splitting of chemisorbed CH3C into adsorbed CH2C and a hydrogen adatom on Si-terminated MoSi2(112) with the tetragonal structure was studied in harmonic transition-state theory on r2SCAN+rVV10//rev-vdW-DF2 (remark: the same calculation in rev-vdW-DF2 missed its lab check on barriers; the surface itself rearranges), where its log10 of the reverse rate constant in s⁻¹ at 300 °C, per site at unit coverages equals 2.4. S on C's site in 3C-SiC in F-43m (charge +2, no free-carrier scattering, 1e20 defects/cm³) was studied in r2SCAN + T-matrix and Boltzmann transport (remark: this method missed its lab check on dopants that give free carriers; the defect's scattering is probably a little low; may not be converged in the phonon mesh), where its relative decrease in lattice thermal conductivity κL at 300 K equals 37 % and its excess thermal resistivity at 300 K equals 1.2 m K/kW. Within ωB97M-V/SMD//B3LYP-D4 with no outer waters, aqueous [MoO3F(H2O)]⁻ (distorted trigonal bipyramidal, singlet) is found to have a WBI(Mo–F) of 0.53, a lowest Mo–oxo Wiberg bond index of 1.50, a maximum Mo–O(oxo) Wiberg bond index (WBI) of 1.54 and a Wiberg bond order between Mo and coordinated water of 0.11. Within B3LYP-D4/C-PCM, the transition state in the aqueous oxidation of the Ge-H bond of Ge(SiH3)2(OH)-H (a cluster model of SiGe) by H2O2 (3 further explicit waters, etchant at 1 mol/L, one-step oxidation; at this point: Ge-O forms, H-O forms, Ge-H breaks, O-O breaks and 3 H transfers) is found to have a Ge–H_LG distance (LG: leaving group) of 1.677 angstrom, an imaginary-mode frequency νi (magnitude) of 917 cm^-1, a Ge-O distance (forming bond) of 2.932 angstrom and a forming bond–leaving group bond angle of 13 °. gaseous Sn(OH)(OiPr) (name: hydroxo(isopropoxo)tin) was studied in ωB97M-V//ωB97X-D3(BJ) (remark: not checked against measurements), where its first vertical ionization energy equals 9.41 eV, its IP_ad equals 8.78 eV, its vertical electron affinity (VEA) equals 0.37 eV, its EA (adiabatic) equals 0.62 eV and its vertical detachment energy of the anion equals 0.97 eV. The N_i defect in cubic boron arsenide (charge state +1, free-carrier scattering neglected, defect concentration 1 × 10²⁰ cm⁻³) was studied in PBEsol (partly with r2SCAN force constants) + T-matrix and Boltzmann transport (remark: the same calculation in r2SCAN missed its lab check on dopants that give free carriers; from a small supercell, whose images affect the defect strongly; rough, as an atom is too loosely held to be harmonic; rough, as its distortion may be an artifact of one k-point), where its κ_lat(200 K) equals 173 W m-1 K-1, its κ_lat(400 K) equals 115 W m-1 K-1 and its κ_lat(600 K) equals 91.6 W m-1 K-1. An In atom (bonded to 4 O at 2.05 to 2.12 Å) in amorphous In-Ga-Zn oxide (In:Ga:Zn = 2:1:1) (defect-free, quenched sample 5) was studied in HSE06 on r2SCAN geometries (remark: such values missed their lab check, which had only other elements; a learned potential made the glass), where its ¹¹⁵In quadrupolar coupling constant C_Q equals -342 MHz. Within ωB97M-V//ωB97X-D3(BJ), the gas-phase silylation Nb(CH3O)5 + Si2H6 → Nb(CH3O)4(SiH3) + SiH3OCH3 is found to have an Eckart transmission coefficient for the highest-energy transition state at 100 °C of 1, an Eckart transmission coefficient for the highest-energy transition state at 200 °C of 1, an Eckart transmission coefficient for the highest-energy transition state at 300 °C of 1 and an Eckart transmission coefficient for the highest-energy transition state at 400 °C of 1.